Calculated properties

DFT-r2SCAN run on diffusion of F in bulk bcc Mo (remark: this method missed its lab check) finished: energy of the substitutional F above the most stable state of F there = 0.00 eV, energy of the interstitial F above the most stable state of F there = 0.35 eV
ωB97M-V//ωB97X-D3(BJ) run on gaseous WO(NMe2)⁻, triplet, anion of: (dimethylamido)oxotungsten (remark: the singlet is spin-contaminated, so the true gap is probably about twice this; a ground state's spin is unsure) finished: electronic energy of the singlet relative to the triplet = 0.35 eV
harmonic transition-state theory on r²SCAN+rVV10//rev-vdW-DF2 run on H atom transfer from adsorbed CHCHCH to the Al-terminated RuAl(100) surface, leaving CHCHC* (remark: the same calculation in rev-vdW-DF2 missed its lab check on barriers) finished: log10 of the forward rate constant in s⁻¹ (200 °C) = -2.5, log10 of the forward rate constant in s⁻¹ (300 °C) = 0.2, log10 of the forward rate constant in s⁻¹ (400 °C) = 2.1, log10 of the backward rate constant in s⁻¹ (300 °C, per site at unit coverages) = 7.7
r²SCAN+rVV10 run on hydroxylated (001)-oriented monoclinic HfO2 surface with 7.6 × 10¹⁴ bridging OH/cm², band of the antisymmetric deformation of CH3 bonded to Si (6 modes per cell) at the reacting site after the step O-H* + SiMe3(NMe2) → O-SiMe3* + HNMe2, lateral cell size 1.1 nm² (remark: not checked against measurements; the product may have lower forms) finished: infrared intensity (per cell, field normal to the surface) = 7.7 km/mol
DFT-r2SCAN run on silicon in place of an tantalum atom in amorphous Ta50N32O18, mean of the per-site values (remark: not checked against measurements; a learned potential made the glass; some hops don't start from their lowest state; some hops differ from the host atom's; sites were chosen for an easy hop of the host's atom) finished: binding energy to a neighbouring Ta vacancy (positive if they attract) = 0.72 eV, activation energy of the vacancy hop relative to Ta's own (barrier difference less binding) = -0.81 eV
DFT-r2SCAN run on (O2)_i in low-density a-InGaZnO4 (ρ = 5.53 g cm⁻³), at a void-edge site hosting molecular O2 (S = 1) at q = 0, neither O coordinated to a metal (remark: a learned potential made the glass; not checked against measurements, and a related check on crystals missed; one site in one model; in a larger cell the conduction band may take its electrons; includes a lasting rearrangement of the glass) finished: transition level below conduction band (0/-2) = -0.09 eV
DFT-r2SCAN run on diffusion of the Al self-interstitial along the coincidence interface of Al-terminated θ-CuAl2(001) with O-terminated α-quartz SiO2(0001), commensurate 3:5 interface supercell, rotated 15°, SiO2 strained 3.5%/-0.4% (remark: this method missed its lab check; an idealized interface; the defect's lowest form includes an antisite, and might come apart) finished: segregation energy from the same defect in bulk CuAl2 (negative if bound) = -1.23 eV
DFT-PBEsol run on Si3Ti5 in P63/mcm, chemical (antisite) disorder, chemical long-range order 0.76 on a scale from 0 for random to 1 for ordered finished: root-mean-square displacement of the atoms from their lattice sites = 0.34 Å, largest principal strain against the perfect crystal at equal volume (in any cell, uncertain by up to 2 points) = 1.7 %
scalar-relativistic PBE0 run on an isolated pair of neutral Sb and Tl atoms, lowest electronic state found, relative to the separate atoms (remark: not checked against measurements; lacks spin-orbit coupling, which matters here) finished: interaction energy (2 Å apart) = 3.773 eV, interaction energy (2.2 Å apart) = 0.855 eV, interaction energy (2.4 Å apart) = -0.654 eV, interaction energy (2.6 Å apart) = -1.230 eV
PBEsol ΔSCF on r²SCAN+rVV10 geometries run on hydroxylated α-Al2O3(0001), with 15.3 bridging OH per nm², surface O atom (bonded to H and 2 Al, and to Ti of the adsorbate; donating 2 H bonds to O; level with the adsorbate-free surface's top heavy atom; O-Al 1.86 to 2.02 Å, O-adsorbate Ti 2.20 Å) beside the adsorbed product of the step O-H* + TiCl4 → O-TiCl3* + HCl, coverage 0.73 per nm² (remark: its lab check passed, but had no case like this; the product may have lower forms) finished: core-level O 1s binding energy (from the vacuum level of the adsorbate-free surface, calibrated to one measured line) = 535.80 eV, core-level O 1s binding-energy shift (relative to the substrate's own line) = 1.46 eV
rev-vdW-DF2//r²SCAN+rVV10 run on clean Cu(111) surface, reaction RuO4 → RuO3* + O* at a full inhibitor layer of trichloro(propyl)silane (bound by Si(nPr)Cl3 → SiC3H7Cl2* + Cl*; 2.0 per nm²), less one molecule per cell,, lateral cell area: 1.48 nm² (remark: not checked against measurements; the inhibitors move aside, over an unknown barrier) finished: reaction energy (from the separated reactants to the adsorbed products) = -2.06 eV
LAK on r²SCAN geometries run on amorphous mixed oxide of indium, gallium and zinc in the atomic proportions 3:2:1, H atom (neighbours Ga at 1.70 Å (which has 4 O), In at 1.79 Å (5 O); nearest O at 2.39 and 2.43 Å) at an O vacancy holding one H (charge -1; as H on metal; the missing O was bonded to 2 In and 2 Ga; nearest metals In at 2.0 Å, In at 2.3 Å, Ga at 2.3 Å, Ga at 2.3 Å and In at 2.9 Å) (remark: such values missed their lab check, which had only other elements; a learned potential made the glass; it may ionize in a larger cell; metals trap two of the electrons, and in HSE06 such forms are almost never as stable as charge +1) finished: quadrupole coupling C_Q of ²H = 0.089 MHz, field-gradient asymmetry η = 0.18